{"compound": "GaN(0001) with H background coverage around the reaction site", "system": "reaction Zn(C2H5)2(g) + NH2* → NH(ZnC2H5)* + C2H6(g) (exchange with a surface group; the two bonds swap partners) at a surface Ga atom, H-covered to 0.75 monolayer, next to an H-covered Ga, 1.05 nm² periodic surface cell", "method": "HSE06-D3(BJ)//r2SCAN+rVV10", "remark": "not checked against measurements; a barrierless path may exist; a higher saddle may lie on the way; the saddle covers only a later part of the step; the surface rearranged as it relaxed", "E_act, measured from the start of the reaction coordinate [eV]": 1.73, "apparent activation energy (TS relative to the separated reactants) [eV]": -0.90, "effective energy barrier including the desorption step (largest climb from any state to any later state) [eV]": 1.87}
{"compound": "polar orthorhombic (Pca21) Hf0.5Zr0.5O2 with Sc on 6.25% of the cation sites and Cl on 3.12% of the anion sites", "system": "stress-free, one quasi-random Hf15Zr15Sc2O62Cl2 cell", "method": "r2SCAN meta-GGA", "εr^S (static, mean)": 24.5, "ε11^S (static, a = long axis)": 21.3, "static dielectric constant along b at fixed strain": 25.7, "polar-axis (c) static dielectric constant, strain-clamped": 26.5}